Computed values

When H at an interstitial site in Mg-Pd-Ga compound MgPd14Ga (space group P4/mmm, no. 123) is calculated with r2SCAN meta-GGA, the H–host binding energy for a single guest atom is 0.11 eV, the volume occupied by a single inserted H atom is 3.9 Å^3 and the total magnetic moment of the cell with one extra H atom relative to the pristine cell is 0.00 Bohr magnetons.

When tantalum germanide (Ta3Ge) (space group P4_2/n, no. 86) is calculated with DFT-LDA, the bulk elastic modulus is 224 GPa.

When lutetium indium oxide (LuInO3) (space group P6_3cm, no. 185) is calculated with r2SCAN meta-GGA, the electronic dielectric permittivity εel (r2SCAN meta-GGA) is 4.17.

When lutetium tungsten oxide (LuWO4) (space group P2/c, no. 13) is calculated with r²SCAN+U (remark: the crystal is unstable), the energy required to liberate one O2 molecule is 5.86 eV per molecule.

We ran HSE06 hybrid DFT on calcium yttrium oxide (CaY2O4) (space group Pnma, no. 62) (carriers: both) and found that its HSE06 electron effective mass along the lightest direction is 0.67 m₀, its HSE06 electron effective mass along the heaviest direction is 1.34 m₀, its assured electron density-of-states effective mass (HSE06) is 0.92 m₀, its HSE06 conduction-band complexity factor is 1, its assured electron complexity factor (HSE06) is 1 and its HSE06 minimum direct CB1–CB2 splitting near the CBM is 0.39 eV.

When Cu16Zn8Sn7NbS32 (space group Cm) is calculated with r²SCANh, the volume per atom is 19.8 Å³/atom.

When a (100)-oriented surface of MnGe2Se4 (space group C2/m, no. 12) is calculated with r²SCAN+rVV10, the surface energy σ is 0.13 J m⁻².

When strontium nickel osmium oxide (Sr16Ni15OsO48) (space group Cm, no. 8) is calculated with r²SCAN+U, the bulk elastic modulus is 92 GPa.

We ran r2SCAN meta-GGA on a (100)-oriented surface of lanthanum iridium oxide (La2IrO6) (space group P2_1/c, no. 14) and found that its surface energy σ is 0.69 J m⁻².

When yttrium silver telluride (YAgTe2) (space group P-42_1m, no. 113) is calculated with HSE06 hybrid DFT, the calculated minimum direct band gap is 1.49 eV and the calculated Eg^SOC is 1.38 eV.

We ran r²SCAN+U+rVV10 on popovite (Cu5O10As2) and found that its net spin moment is 0.00 Bohr magnetons per atom.

When a (110)-oriented surface of aluminum iridium oxide (Al2IrO6) (space group P4_2/mnm, no. 136) is calculated with RPBE, the RPBE E_ads(H2O, molecular) is -0.86 eV.

When Ag at an interstitial site in scandium indium oxide (Sc2In4O9) (space group P-3c1, no. 165) is calculated with the study of a defect (r²SCAN, against HSE06's band edges), the defect formation energy E_f (EF at midgap, most favorable chemical potentials) is 3.08 eV and the formation energy of the interstitial with the Fermi level at midgap, referenced to the pure element is 3.08 eV.

We ran r2SCAN meta-GGA on Cu2GeTeS2 (space group Cmc2_1, no. 36) and found that its modulus of rigidity (G) is 33 GPa and its Young's modulus E is 85 GPa.

We ran r2SCAN meta-GGA on RbSc3S4 (space group P63/mmc) and found that its density ρ is 3.48 g/cm^3, its energy above the convex hull of competing phases is 12 meV per atom, its atomization energy per atom is 5.13 eV per atom and its D(EF) is 0.45 per eV per atom.

We ran r²SCAN+rVV10 on lead bismuth nickel oxide (PbBi2NiO6) (space group P2_1/c, no. 14) and found that its ΔEf is -1.19 eV per atom.